Simulation summary

Calculations on the (10-2) surface of FeNiSbAs in P21/m with r²SCAN yield a vacuum work function of 4.88 eV.
With r²SCAN, we obtain for the (113) surface of FePPd₂Zn in P4/nmm, No. 129 a vacuum work function of 4.58 eV.